Relaxed structures from a DFT study of the fcc Rh(001) / 6.9 F atoms per nm² / fcc Rh(001) junction

They can include metastable forms and reference structures, such as a clean host or a free molecule. Learned potentials proposed many of the starting structures, and made any amorphous part.

The stack (F4Rh77), relaxed in r2SCAN under constraints:
81
Lattice="7.6016 0 0 0 7.6016 0 0 0 31" pbc="T T F"
Rh 1.9 0 6.5
Rh 5.701 0 6.5
Rh 0 1.9 6.5
Rh 3.801 1.9 6.5
Rh 1.9 3.801 6.5
Rh 5.701 3.801 6.5
Rh 0 5.701 6.5
Rh 3.801 5.701 6.5
Rh 0 0 8.4
Rh 3.801 0 8.4
Rh 1.9 1.9 8.4
Rh 5.701 1.9 8.4
Rh 0 3.801 8.4
Rh 3.801 3.801 8.4
Rh 1.9 5.701 8.4
Rh 5.701 5.701 8.4
Rh 1.895 0.004 10.286
Rh 0.003 1.91 10.317
Rh 3.805 1.894 10.284
Rh 1.899 3.797 10.287
Rh 5.707 3.796 10.284
Rh 3.804 5.703 10.287
Rh 7.598 5.707 10.285
Rh 5.692 7.598 10.317
Rh 3.795 0.004 12.196
Rh 1.921 1.893 12.184
Rh 5.622 1.98 12.185
Rh 3.794 3.809 12.188
Rh 7.597 3.807 12.196
Rh 1.907 5.694 12.185
Rh 5.709 5.681 12.184
Rh 0.079 7.522 12.191
F 6.646 0.957 13.564
Rh 3.765 1.932 14.124
Rh 5.67 3.837 14.125
Rh 1.949 3.861 14.104
Rh 0.042 5.644 14.122
Rh 3.74 5.652 14.105
Rh 1.958 7.559 14.12
F 0.561 2.278 14.622
F 5.325 7.042 14.622
Rh 3.76 0 16.12
F 7.135 0.467 16.057
Rh 1.984 1.883 16.148
Rh 5.637 1.965 16.08
Rh 3.817 3.784 16.075
Rh 7.6 3.841 16.12
Rh 5.718 5.618 16.148
Rh 1.87 5.731 16.071
Rh 0.017 1.911 17.997
Rh 3.786 1.901 17.983
Rh 1.917 3.815 17.989
Rh 5.701 3.815 17.984
Rh 0.019 5.689 17.955
Rh 3.787 5.684 17.989
Rh 1.912 7.582 17.955
Rh 5.691 7.585 17.996
Rh 1.917 1.885 19.889
Rh 5.715 1.885 19.9
Rh 0.012 3.771 19.891
Rh 3.811 3.79 19.895
Rh 1.906 5.696 19.892
Rh 5.717 5.685 19.889
Rh 0.016 7.585 19.866
Rh 3.831 7.589 19.89
Rh 0.014 1.886 21.779
Rh 3.815 1.886 21.779
Rh 1.914 3.787 21.779
Rh 5.715 3.787 21.779
Rh 0.014 5.687 21.779
Rh 3.815 5.687 21.779
Rh 1.914 7.587 21.779
Rh 5.715 7.587 21.779
Rh 1.914 1.886 23.68
Rh 5.715 1.886 23.68
Rh 0.014 3.787 23.68
Rh 3.815 3.787 23.68
Rh 1.914 5.687 23.68
Rh 5.715 5.687 23.68
Rh 0.014 7.587 23.68
Rh 3.815 7.587 23.68

The stack (F4Rh77), relaxed in r2SCAN under constraints:
81
Lattice="7.6016 0 0 0 7.6016 0 0 0 31" pbc="T T F"
Rh 1.9 0 6.5
Rh 5.701 0 6.5
Rh 0 1.9 6.5
Rh 3.801 1.9 6.5
Rh 1.9 3.801 6.5
Rh 5.701 3.801 6.5
Rh 0 5.701 6.5
Rh 3.801 5.701 6.5
Rh 0 0 8.4
Rh 3.801 0 8.4
Rh 1.9 1.9 8.4
Rh 5.701 1.9 8.4
Rh 0 3.801 8.4
Rh 3.801 3.801 8.4
Rh 1.9 5.701 8.4
Rh 5.701 5.701 8.4
Rh 3.802 1.901 10.296
Rh 7.595 1.893 10.291
Rh 1.903 3.803 10.285
Rh 5.699 3.805 10.276
Rh 0.001 5.703 10.297
Rh 3.807 5.709 10.28
Rh 1.905 7.599 10.277
Rh 5.698 7.598 10.315
Rh 7.598 0.005 12.221
Rh 1.889 1.898 12.177
Rh 5.707 1.897 12.22
Rh 3.794 3.789 12.198
Rh 7.599 3.789 12.177
Rh 1.889 5.694 12.198
Rh 5.685 5.714 12.214
Rh 3.814 7.585 12.216
Rh 3.79 1.963 14.009
Rh 5.672 3.749 14.05
Rh 0.064 5.691 14.009
Rh 1.849 7.573 14.049
Rh 0.024 1.924 14.082
Rh 1.892 3.792 14.11
Rh 3.753 5.653 14.095
F 5.896 0.198 14.807
F 3.401 0.49 15.502
F 6.192 5.303 15.5
Rh 0.051 0.01 16.102
Rh 1.839 1.931 16.089
Rh 5.711 1.951 16.102
Rh 0.03 3.74 16.089
Rh 3.749 3.752 16.059
Rh 1.851 5.649 16.059
F 4.711 6.61 16.634
Rh 5.755 0.054 18.016
Rh 3.777 1.891 18.008
Rh 7.598 1.898 18.021
Rh 1.878 3.777 18.006
Rh 5.674 3.75 17.965
Rh 3.7 5.6 18.014
Rh 7.592 5.677 18.008
Rh 1.85 7.574 17.965
Rh 1.884 1.874 19.901
Rh 5.675 1.873 19.907
Rh 3.789 3.785 19.909
Rh 7.576 3.785 19.902
Rh 1.885 5.689 19.908
Rh 5.682 5.677 19.882
Rh 3.777 7.582 19.881
Rh 7.576 7.575 19.907
Rh 3.781 1.88 21.792
Rh 7.582 1.88 21.792
Rh 1.881 3.781 21.792
Rh 5.681 3.781 21.792
Rh 3.781 5.681 21.792
Rh 7.582 5.681 21.792
Rh 1.881 7.581 21.792
Rh 5.681 7.581 21.792
Rh 1.881 1.88 23.692
Rh 5.681 1.88 23.692
Rh 3.781 3.781 23.692
Rh 7.582 3.781 23.692
Rh 1.881 5.681 23.692
Rh 5.681 5.681 23.692
Rh 3.781 7.581 23.692
Rh 7.582 7.581 23.692

The stack (F4Rh77), relaxed in r2SCAN under constraints:
81
Lattice="7.6016 0 0 0 7.6016 0 0 0 31" pbc="T T F"
Rh 1.9 0 6.5
Rh 5.701 0 6.5
Rh 0 1.9 6.5
Rh 3.801 1.9 6.5
Rh 1.9 3.801 6.5
Rh 5.701 3.801 6.5
Rh 0 5.701 6.5
Rh 3.801 5.701 6.5
Rh 0 0 8.4
Rh 3.801 0 8.4
Rh 1.9 1.9 8.4
Rh 5.701 1.9 8.4
Rh 0 3.801 8.4
Rh 3.801 3.801 8.4
Rh 1.9 5.701 8.4
Rh 5.701 5.701 8.4
Rh 1.893 0.006 10.286
Rh 0.004 1.913 10.319
Rh 3.804 1.899 10.283
Rh 1.898 3.795 10.288
Rh 5.707 3.794 10.282
Rh 3.805 5.702 10.29
Rh 7.594 5.7 10.285
Rh 5.698 7.597 10.31
Rh 3.797 0.01 12.171
Rh 1.917 1.909 12.203
Rh 5.609 1.993 12.18
Rh 0.004 3.776 12.233
Rh 3.78 3.813 12.202
Rh 1.894 5.672 12.18
Rh 5.715 5.672 12.183
Rh 0.059 7.519 12.181
F 6.609 0.977 13.562
Rh 1.978 7.525 14.036
Rh 3.762 1.99 14.146
Rh 1.914 3.847 14.144
Rh 5.736 3.823 14.148
Rh 0.053 5.644 14.108
Rh 3.76 5.666 14.074
F 5.155 7.131 14.59
F 0.74 1.261 14.91
Rh 3.717 0.124 16.133
Rh 5.666 2.039 16.106
Rh 0.038 3.881 16.081
Rh 3.865 3.884 16.084
Rh 5.75 5.672 16.113
Rh 1.902 5.781 16.075
F 6.837 0.141 16.236
Rh 1.97 2.095 16.213
Rh 1.927 0.093 17.966
Rh 5.693 0.097 18.023
Rh 0.033 2.032 18.036
Rh 3.811 2.019 18.025
Rh 1.922 3.923 18.017
Rh 5.738 3.909 17.994
Rh 0.053 5.789 18.017
Rh 3.804 5.783 17.991
Rh 0.038 0.092 19.89
Rh 3.869 0.096 19.897
Rh 1.935 1.988 19.915
Rh 5.737 2.005 19.926
Rh 0.029 3.902 19.933
Rh 3.825 3.9 19.924
Rh 1.932 5.813 19.918
Rh 5.727 5.79 19.912
Rh 1.931 0.098 21.806
Rh 5.732 0.098 21.806
Rh 0.031 1.999 21.806
Rh 3.831 1.999 21.806
Rh 1.931 3.899 21.806
Rh 5.732 3.899 21.806
Rh 0.031 5.799 21.806
Rh 3.831 5.799 21.806
Rh 0.031 0.098 23.707
Rh 3.831 0.098 23.707
Rh 1.931 1.999 23.707
Rh 5.732 1.999 23.707
Rh 0.031 3.899 23.707
Rh 3.831 3.899 23.707
Rh 1.931 5.799 23.707
Rh 5.732 5.799 23.707

The stack (F4Rh78), relaxed in r2SCAN under constraints:
82
Lattice="7.6016 0 0 0 7.6016 0 0 0 31" pbc="T T F"
Rh 1.9 0 6.5
Rh 5.701 0 6.5
Rh 0 1.9 6.5
Rh 3.801 1.9 6.5
Rh 1.9 3.801 6.5
Rh 5.701 3.801 6.5
Rh 0 5.701 6.5
Rh 3.801 5.701 6.5
Rh 0 0 8.4
Rh 3.801 0 8.4
Rh 1.9 1.9 8.4
Rh 5.701 1.9 8.4
Rh 0 3.801 8.4
Rh 3.801 3.801 8.4
Rh 1.9 5.701 8.4
Rh 5.701 5.701 8.4
Rh 1.928 0.001 10.29
Rh 5.698 0.007 10.322
Rh 3.805 1.92 10.275
Rh 7.597 1.886 10.288
Rh 1.903 3.799 10.286
Rh 5.691 3.823 10.292
Rh 0.015 5.707 10.281
Rh 3.799 5.694 10.304
Rh 3.754 0.087 12.165
Rh 1.883 1.903 12.208
Rh 5.677 1.944 12.196
Rh 0.01 3.788 12.163
Rh 5.766 5.624 12.171
Rh 1.922 5.697 12.22
Rh 0.022 7.589 12.198
Rh 3.787 3.803 12.25
F 5.076 6.977 13.661
Rh 0.018 1.958 13.968
Rh 0.089 5.558 14.024
Rh 1.865 3.762 14.14
Rh 1.872 7.573 14.126
Rh 3.702 1.908 14.184
Rh 5.611 3.79 14.213
Rh 3.626 5.597 14.374
F 6.25 0.945 14.938
F 6.735 6.536 15.426
Rh 1.76 1.884 15.993
Rh 3.52 3.718 16.226
Rh 7.377 3.691 16.152
Rh 1.684 5.573 16.182
Rh 3.514 7.51 16.24
Rh 5.296 1.923 16.342
Rh 5.368 5.522 16.398
F 0.309 0.503 16.703
Rh 3.464 1.785 18.146
Rh 1.599 3.678 18.116
Rh 7.222 1.857 18.195
Rh 5.376 3.693 18.203
Rh 7.311 5.538 18.17
Rh 3.503 5.579 18.158
Rh 1.632 7.395 18.201
Rh 5.364 7.494 18.167
Rh 7.29 7.475 20.044
Rh 1.587 1.787 20.061
Rh 5.371 1.774 20.085
Rh 3.483 3.682 20.08
Rh 7.297 3.658 20.074
Rh 1.581 5.561 20.091
Rh 5.391 5.596 20.078
Rh 3.457 7.48 20.076
Rh 3.486 1.78 21.965
Rh 7.287 1.78 21.965
Rh 1.585 3.681 21.965
Rh 5.386 3.681 21.965
Rh 3.486 5.581 21.965
Rh 7.287 5.581 21.965
Rh 1.585 7.481 21.965
Rh 5.386 7.481 21.965
Rh 1.585 1.78 23.866
Rh 5.386 1.78 23.866
Rh 3.486 3.681 23.866
Rh 7.287 3.681 23.866
Rh 1.585 5.581 23.866
Rh 5.386 5.581 23.866
Rh 3.486 7.481 23.866
Rh 7.287 7.481 23.866

The stack (F4Rh76), relaxed in r2SCAN under constraints:
80
Lattice="7.6016 0 0 0 7.6016 0 0 0 31" pbc="T T F"
Rh 1.9 0 6.5
Rh 5.701 0 6.5
Rh 0 1.9 6.5
Rh 3.801 1.9 6.5
Rh 1.9 3.801 6.5
Rh 5.701 3.801 6.5
Rh 0 5.701 6.5
Rh 3.801 5.701 6.5
Rh 0 0 8.4
Rh 3.801 0 8.4
Rh 1.9 1.9 8.4
Rh 5.701 1.9 8.4
Rh 0 3.801 8.4
Rh 3.801 3.801 8.4
Rh 1.9 5.701 8.4
Rh 5.701 5.701 8.4
Rh 1.883 0.008 10.287
Rh 5.698 0.002 10.312
Rh 0.01 1.914 10.311
Rh 3.802 1.891 10.28
Rh 1.9 3.798 10.281
Rh 5.708 3.782 10.282
Rh 3.797 5.705 10.295
Rh 7.595 5.701 10.283
Rh 3.79 0.005 12.193
Rh 1.903 1.903 12.213
Rh 5.637 1.959 12.187
Rh 0.006 3.781 12.222
Rh 3.791 3.802 12.179
Rh 1.903 5.683 12.181
Rh 5.714 5.677 12.172
Rh 0.049 7.541 12.197
F 6.524 0.891 13.659
Rh 3.807 5.634 14.028
Rh 1.969 7.539 14.041
Rh 3.772 1.969 14.097
Rh 1.894 3.809 14.098
Rh 5.738 3.818 14.112
Rh 0.04 5.637 14.09
F 5.207 6.812 14.853
F 0.56 0.862 15.261
Rh 5.728 2.037 16.024
Rh 0.029 3.856 16.002
Rh 3.873 3.866 16.016
Rh 1.996 5.706 16.017
Rh 3.799 0.136 16.073
Rh 1.961 2.04 16.086
F 6.845 6.783 16.455
Rh 1.978 0.067 17.921
Rh 5.719 0.134 17.917
Rh 0.053 1.997 17.942
Rh 3.865 1.991 17.933
Rh 1.976 3.873 17.935
Rh 5.761 3.893 17.892
Rh 0.13 5.715 17.927
Rh 3.865 5.771 17.901
Rh 0.07 0.07 19.802
Rh 3.884 0.065 19.827
Rh 1.97 1.969 19.819
Rh 5.774 1.973 19.831
Rh 0.059 3.892 19.832
Rh 3.867 3.876 19.833
Rh 1.966 5.783 19.834
Rh 5.757 5.76 19.803
Rh 1.967 0.073 21.714
Rh 5.767 0.073 21.714
Rh 0.066 1.973 21.714
Rh 3.867 1.973 21.714
Rh 1.967 3.873 21.714
Rh 5.767 3.873 21.714
Rh 0.066 5.774 21.714
Rh 3.867 5.774 21.714
Rh 0.066 0.073 23.614
Rh 3.867 0.073 23.614
Rh 1.967 1.973 23.614
Rh 5.767 1.973 23.614
Rh 0.066 3.873 23.614
Rh 3.867 3.873 23.614
Rh 1.967 5.774 23.614
Rh 5.767 5.774 23.614

The stack (F4Rh76), relaxed in r2SCAN under constraints:
80
Lattice="7.6016 0 0 0 7.6016 0 0 0 31" pbc="T T F"
Rh 1.9 0 6.5
Rh 5.701 0 6.5
Rh 0 1.9 6.5
Rh 3.801 1.9 6.5
Rh 1.9 3.801 6.5
Rh 5.701 3.801 6.5
Rh 0 5.701 6.5
Rh 3.801 5.701 6.5
Rh 0 0 8.4
Rh 3.801 0 8.4
Rh 1.9 1.9 8.4
Rh 5.701 1.9 8.4
Rh 0 3.801 8.4
Rh 3.801 3.801 8.4
Rh 1.9 5.701 8.4
Rh 5.701 5.701 8.4
Rh 1.906 0.004 10.308
Rh 0.004 1.904 10.283
Rh 3.796 1.888 10.284
Rh 1.905 3.814 10.284
Rh 5.697 3.797 10.283
Rh 0.014 5.706 10.29
Rh 3.795 5.697 10.308
Rh 5.688 7.597 10.29
Rh 3.825 0.014 12.226
Rh 7.599 0.001 12.174
Rh 1.904 1.891 12.186
Rh 5.693 1.905 12.173
Rh 0.008 3.796 12.174
Rh 3.797 3.811 12.186
Rh 1.876 5.687 12.226
Rh 5.704 5.7 12.174
Rh 7.532 1.888 14.039
Rh 3.817 1.951 14.047
Rh 1.885 3.75 14.048
Rh 5.77 3.814 14.039
F 2.851 6.652 14.013
Rh 5.699 0.037 14.071
Rh 0.002 5.665 14.072
F 0.956 0.33 15.007
F 4.745 5.371 15.007
Rh 3.804 0.034 15.953
Rh 1.97 1.887 15.983
Rh 5.686 1.95 15.975
Rh 0.016 3.75 15.975
Rh 3.731 3.813 15.983
Rh 1.898 5.666 15.954
F 6.651 6.651 15.972
Rh 1.903 0.001 17.847
Rh 5.68 0.011 17.796
Rh 3.81 1.905 17.848
Rh 7.598 1.889 17.835
Rh 1.891 3.795 17.848
Rh 5.705 3.811 17.835
Rh 0.021 5.689 17.796
Rh 3.799 5.7 17.847
Rh 7.596 0.004 19.713
Rh 1.896 1.904 19.737
Rh 5.706 1.888 19.737
Rh 3.805 3.796 19.737
Rh 7.597 3.813 19.737
Rh 1.887 5.705 19.732
Rh 5.707 5.697 19.713
Rh 3.814 7.597 19.732
Rh 1.9 0 21.621
Rh 5.701 0 21.621
Rh 0 1.9 21.621
Rh 3.801 1.9 21.621
Rh 1.9 3.8 21.621
Rh 5.701 3.8 21.621
Rh 0 5.701 21.621
Rh 3.801 5.701 21.621
Rh 0 0 23.521
Rh 3.801 0 23.521
Rh 1.9 1.9 23.521
Rh 5.701 1.9 23.521
Rh 0 3.8 23.521
Rh 3.801 3.8 23.521
Rh 1.9 5.701 23.521
Rh 5.701 5.701 23.521

The stack (F4Rh79), relaxed in r2SCAN under constraints:
83
Lattice="7.6016 0 0 0 7.6016 0 0 0 31" pbc="T T F"
Rh 1.9 0 6.5
Rh 5.701 0 6.5
Rh 0 1.9 6.5
Rh 3.801 1.9 6.5
Rh 1.9 3.801 6.5
Rh 5.701 3.801 6.5
Rh 0 5.701 6.5
Rh 3.801 5.701 6.5
Rh 0 0 8.4
Rh 3.801 0 8.4
Rh 1.9 1.9 8.4
Rh 5.701 1.9 8.4
Rh 0 3.801 8.4
Rh 3.801 3.801 8.4
Rh 1.9 5.701 8.4
Rh 5.701 5.701 8.4
Rh 1.894 0 10.291
Rh 5.709 0 10.291
Rh 0 1.893 10.29
Rh 3.796 1.904 10.291
Rh 1.905 3.796 10.29
Rh 5.698 3.806 10.29
Rh 0.001 5.709 10.29
Rh 3.807 5.698 10.291
Rh 0.001 0.001 12.239
Rh 3.802 0.001 12.183
Rh 1.894 1.893 12.234
Rh 5.672 1.932 12.178
Rh 0.002 3.801 12.182
Rh 3.802 3.801 12.246
Rh 1.933 5.67 12.178
Rh 5.71 5.709 12.234
Rh 5.575 0.134 14.031
Rh 7.471 2.03 14.032
Rh 0.135 5.573 14.031
Rh 2.031 7.469 14.031
Rh 3.727 1.918 14.181
Rh 1.92 3.726 14.181
Rh 5.686 3.878 14.182
Rh 3.879 5.685 14.181
F 0.797 0.796 15.37
F 6.806 6.804 15.37
Rh 5.581 2.023 15.973
Rh 2.025 5.579 15.972
Rh 3.802 0.001 16.185
Rh 0.002 3.802 16.184
Rh 3.802 3.8 16.184
Rh 2.023 2.023 16.417
Rh 5.579 5.579 16.418
F 6.804 0.797 17.028
F 0.8 6.802 17.028
Rh 3.879 1.919 18.201
Rh 5.683 3.725 18.203
Rh 1.92 3.877 18.202
Rh 3.724 5.683 18.201
Rh 2.033 0.138 18.358
Rh 0.138 2.033 18.357
Rh 7.466 5.569 18.358
Rh 5.57 7.464 18.359
Rh 0.001 0.001 20.177
Rh 3.802 0 20.222
Rh 1.929 1.928 20.224
Rh 5.708 1.896 20.172
Rh 0.001 3.801 20.221
Rh 3.802 3.801 20.162
Rh 1.897 5.707 20.172
Rh 5.675 5.674 20.224
Rh 1.903 0.001 22.091
Rh 5.703 0.001 22.091
Rh 0.002 1.901 22.091
Rh 3.803 1.901 22.091
Rh 1.903 3.801 22.091
Rh 5.703 3.801 22.091
Rh 0.002 5.702 22.091
Rh 3.803 5.702 22.091
Rh 0.002 0.001 23.992
Rh 3.803 0.001 23.992
Rh 1.903 1.901 23.992
Rh 5.703 1.901 23.992
Rh 0.002 3.801 23.992
Rh 3.803 3.801 23.992
Rh 1.903 5.702 23.992
Rh 5.703 5.702 23.992

The stack (F4Rh76), relaxed in r2SCAN under constraints:
80
Lattice="7.6016 0 0 0 7.6016 0 0 0 31" pbc="T T F"
Rh 1.9 0 6.5
Rh 5.701 0 6.5
Rh 0 1.9 6.5
Rh 3.801 1.9 6.5
Rh 1.9 3.801 6.5
Rh 5.701 3.801 6.5
Rh 0 5.701 6.5
Rh 3.801 5.701 6.5
Rh 0 0 8.4
Rh 3.801 0 8.4
Rh 1.9 1.9 8.4
Rh 5.701 1.9 8.4
Rh 0 3.801 8.4
Rh 3.801 3.801 8.4
Rh 1.9 5.701 8.4
Rh 5.701 5.701 8.4
Rh 1.897 0.008 10.279
Rh 0.012 1.915 10.32
Rh 3.812 1.895 10.291
Rh 1.9 3.798 10.284
Rh 5.703 3.803 10.272
Rh 3.803 5.706 10.286
Rh 7.598 5.714 10.293
Rh 5.701 7.589 10.31
Rh 3.801 0.004 12.203
Rh 1.906 1.901 12.206
Rh 5.616 1.975 12.173
Rh 3.785 3.813 12.193
Rh 7.601 3.793 12.204
Rh 1.904 5.674 12.182
Rh 5.708 5.703 12.199
Rh 0.047 7.543 12.196
F 6.814 1.221 13.577
Rh 1.986 7.51 14.028
Rh 3.749 1.957 14.105
Rh 1.891 3.792 14.112
Rh 5.687 3.844 14.115
Rh 0.042 5.625 14.081
Rh 3.799 5.665 14.065
F 5.443 7.358 14.826
F 0.625 0.68 15.31
Rh 3.838 3.788 16.032
Rh 0.03 3.894 16.036
Rh 1.903 5.715 16.039
Rh 3.725 0.029 16.068
Rh 1.951 2.025 16.093
Rh 5.732 5.686 16.053
F 6.324 1.338 16.527
Rh 1.931 0.05 17.917
Rh 3.812 1.965 17.944
Rh 1.914 3.867 17.944
Rh 5.712 3.887 17.903
Rh 3.789 5.72 17.939
Rh 0.019 5.779 17.92
Rh 5.654 7.6 17.948
Rh 0.04 2.013 17.958
Rh 0.01 0.038 19.821
Rh 1.882 1.949 19.833
Rh 5.697 1.957 19.829
Rh 3.812 3.851 19.844
Rh 1.907 5.755 19.839
Rh 5.707 5.776 19.83
Rh 3.803 0.06 19.853
Rh 7.594 3.862 19.855
Rh 1.903 0.052 21.728
Rh 5.704 0.052 21.728
Rh 0.003 1.953 21.728
Rh 3.803 1.953 21.728
Rh 1.903 3.853 21.728
Rh 5.704 3.853 21.728
Rh 0.003 5.754 21.728
Rh 3.803 5.754 21.728
Rh 0.003 0.052 23.629
Rh 3.803 0.052 23.629
Rh 1.903 1.953 23.629
Rh 5.704 1.953 23.629
Rh 0.003 3.853 23.629
Rh 3.803 3.853 23.629
Rh 1.903 5.754 23.629
Rh 5.704 5.754 23.629

The stack (F4Rh76), relaxed in r2SCAN under constraints:
80
Lattice="7.6016 0 0 0 7.6016 0 0 0 31" pbc="T T F"
Rh 1.9 0 6.5
Rh 5.701 0 6.5
Rh 0 1.9 6.5
Rh 3.801 1.9 6.5
Rh 1.9 3.801 6.5
Rh 5.701 3.801 6.5
Rh 0 5.701 6.5
Rh 3.801 5.701 6.5
Rh 0 0 8.4
Rh 3.801 0 8.4
Rh 1.9 1.9 8.4
Rh 5.701 1.9 8.4
Rh 0 3.801 8.4
Rh 3.801 3.801 8.4
Rh 1.9 5.701 8.4
Rh 5.701 5.701 8.4
Rh 1.907 0 10.287
Rh 5.699 0 10.308
Rh 0.005 1.902 10.29
Rh 3.796 1.899 10.29
Rh 1.894 3.801 10.287
Rh 5.703 3.801 10.308
Rh 0.005 5.7 10.29
Rh 3.796 5.702 10.29
Rh 0.002 0 12.195
Rh 3.818 0 12.204
Rh 1.9 1.901 12.204
Rh 5.701 1.901 12.215
Rh 3.799 3.801 12.195
Rh 7.585 3.801 12.205
Rh 1.901 5.702 12.205
Rh 5.701 5.701 12.215
Rh 1.85 0 14.056
Rh 5.656 0 14.08
Rh 0.032 1.909 14.097
Rh 3.768 1.892 14.096
Rh 1.95 3.801 14.056
Rh 5.746 3.802 14.08
Rh 0.032 5.693 14.097
Rh 3.77 5.709 14.097
Rh 3.683 0.001 15.923
F 6.651 1.167 15.913
Rh 1.901 1.901 15.923
F 4.749 2.643 15.905
Rh 0.119 3.802 15.923
F 4.752 4.968 15.917
Rh 1.901 5.702 15.922
F 6.654 6.443 15.912
Rh 0.027 1.912 17.746
Rh 3.775 1.892 17.746
Rh 0.027 5.692 17.746
Rh 3.774 5.713 17.746
Rh 1.851 0.002 17.785
Rh 5.654 0.001 17.761
Rh 1.951 3.802 17.785
Rh 5.749 3.802 17.762
Rh 5.702 1.902 19.646
Rh 5.702 5.703 19.646
Rh 0.002 0.002 19.66
Rh 3.821 0.002 19.654
Rh 1.901 1.902 19.652
Rh 3.8 3.802 19.66
Rh 7.582 3.803 19.654
Rh 1.901 5.703 19.652
Rh 1.901 0.002 21.541
Rh 5.702 0.002 21.541
Rh 0.001 1.902 21.541
Rh 3.801 1.902 21.541
Rh 1.901 3.803 21.541
Rh 5.702 3.803 21.541
Rh 0.001 5.703 21.541
Rh 3.801 5.703 21.541
Rh 0.001 0.002 23.442
Rh 3.801 0.002 23.442
Rh 1.901 1.902 23.442
Rh 5.702 1.902 23.442
Rh 0.001 3.803 23.442
Rh 3.801 3.803 23.442
Rh 1.901 5.703 23.442
Rh 5.702 5.703 23.442

The stack (F4Rh78), relaxed in r2SCAN under constraints:
82
Lattice="7.6016 0 0 0 7.6016 0 0 0 31" pbc="T T F"
Rh 1.9 0 6.5
Rh 5.701 0 6.5
Rh 0 1.9 6.5
Rh 3.801 1.9 6.5
Rh 1.9 3.801 6.5
Rh 5.701 3.801 6.5
Rh 0 5.701 6.5
Rh 3.801 5.701 6.5
Rh 0 0 8.4
Rh 3.801 0 8.4
Rh 1.9 1.9 8.4
Rh 5.701 1.9 8.4
Rh 0 3.801 8.4
Rh 3.801 3.801 8.4
Rh 1.9 5.701 8.4
Rh 5.701 5.701 8.4
Rh 5.694 0.002 10.298
Rh 0 1.903 10.304
Rh 3.794 1.899 10.29
Rh 1.907 3.802 10.29
Rh 5.701 3.799 10.304
Rh 0.007 5.699 10.298
Rh 3.81 5.705 10.273
Rh 1.891 7.598 10.273
Rh 0.012 0.028 12.205
Rh 1.919 1.899 12.213
Rh 5.687 1.936 12.224
Rh 0.015 3.766 12.224
Rh 3.782 3.802 12.213
Rh 1.893 5.705 12.191
Rh 5.689 5.673 12.205
Rh 3.808 7.598 12.191
Rh 0.108 5.744 13.97
Rh 5.593 7.559 13.97
Rh 1.933 0.017 14.114
Rh 0.061 1.951 14.116
Rh 5.64 3.75 14.116
Rh 3.769 5.684 14.114
Rh 3.792 1.915 14.157
Rh 1.909 3.786 14.157
F 6.871 0.486 15.485
F 6.431 5.216 15.485
Rh 3.71 0.07 15.989
Rh 1.991 5.631 15.989
Rh 1.907 1.906 16.136
Rh 3.794 3.796 16.136
Rh 5.63 1.99 16.28
Rh 0.071 3.712 16.28
F 5.203 6.441 16.795
F 0.498 6.863 16.795
Rh 3.789 1.908 18.117
Rh 1.912 3.793 18.117
Rh 1.955 0.066 18.164
Rh 0.02 1.936 18.158
Rh 5.682 3.765 18.158
Rh 3.747 5.635 18.164
Rh 5.75 0.104 18.311
Rh 7.554 5.598 18.31
Rh 0.026 0.014 20.09
Rh 3.768 0.013 20.076
Rh 1.9 1.918 20.081
Rh 5.704 1.889 20.098
Rh 3.802 3.783 20.081
Rh 7.599 3.812 20.098
Rh 1.934 5.688 20.076
Rh 5.675 5.688 20.09
Rh 1.901 0 21.98
Rh 5.701 0 21.98
Rh 0 1.901 21.98
Rh 3.801 1.901 21.98
Rh 1.901 3.801 21.98
Rh 5.701 3.801 21.98
Rh 0 5.701 21.98
Rh 3.801 5.701 21.98
Rh 0 0 23.88
Rh 3.801 0 23.88
Rh 1.901 1.901 23.88
Rh 5.701 1.901 23.88
Rh 0 3.801 23.88
Rh 3.801 3.801 23.88
Rh 1.901 5.701 23.88
Rh 5.701 5.701 23.88

The stack (F4Rh77), relaxed in r2SCAN under constraints:
81
Lattice="7.6016 0 0 0 7.6016 0 0 0 31" pbc="T T F"
Rh 1.9 0 6.5
Rh 5.701 0 6.5
Rh 0 1.9 6.5
Rh 3.801 1.9 6.5
Rh 1.9 3.801 6.5
Rh 5.701 3.801 6.5
Rh 0 5.701 6.5
Rh 3.801 5.701 6.5
Rh 0 0 8.4
Rh 3.801 0 8.4
Rh 1.9 1.9 8.4
Rh 5.701 1.9 8.4
Rh 0 3.801 8.4
Rh 3.801 3.801 8.4
Rh 1.9 5.701 8.4
Rh 5.701 5.701 8.4
Rh 1.91 0.002 10.28
Rh 0.002 1.908 10.313
Rh 3.802 1.903 10.292
Rh 1.904 3.798 10.287
Rh 5.699 3.8 10.292
Rh 3.803 5.697 10.287
Rh 7.601 5.693 10.28
Rh 5.693 7.6 10.313
Rh 3.839 0.006 12.227
Rh 1.91 1.907 12.192
Rh 5.707 1.895 12.165
Rh 3.791 3.811 12.205
Rh 7.595 3.762 12.227
Rh 1.918 5.683 12.171
Rh 5.695 5.692 12.192
Rh 0.009 7.592 12.153
Rh 0.058 5.642 13.993
Rh 1.961 7.544 13.992
Rh 3.677 1.915 14.147
Rh 1.88 3.813 14.098
Rh 5.687 3.925 14.148
Rh 3.788 5.723 14.098
Rh 6.071 1.531 14.583
F 0.525 1.257 14.812
F 6.345 7.077 14.811
Rh 1.934 5.668 15.982
Rh 3.663 0.065 16.084
Rh 3.773 3.829 16.084
Rh 7.537 3.938 16.083
Rh 1.901 2.091 16.168
Rh 5.51 5.702 16.168
F 6.346 1.255 16.629
F 0.496 7.105 16.561
Rh 3.724 2.014 18.014
Rh 1.834 3.93 18.036
Rh 5.589 3.878 18.014
Rh 3.672 5.768 18.036
Rh 5.494 0.02 18.08
Rh 1.867 0.166 18.087
Rh 7.581 2.108 18.08
Rh 7.436 5.735 18.087
Rh 7.505 0.096 19.924
Rh 5.602 2 19.935
Rh 3.674 0.11 19.958
Rh 1.787 2.016 19.969
Rh 3.708 3.894 19.958
Rh 7.492 3.928 19.958
Rh 1.806 5.797 19.95
Rh 5.586 5.815 19.969
Rh 1.8 0.102 21.846
Rh 5.6 0.102 21.846
Rh 3.7 2.002 21.846
Rh 7.501 2.002 21.846
Rh 1.8 3.902 21.846
Rh 5.6 3.902 21.846
Rh 3.7 5.803 21.846
Rh 7.501 5.803 21.846
Rh 3.7 0.102 23.747
Rh 7.501 0.102 23.747
Rh 1.8 2.002 23.747
Rh 5.6 2.002 23.747
Rh 3.7 3.902 23.747
Rh 7.501 3.902 23.747
Rh 1.8 5.803 23.747
Rh 5.6 5.803 23.747
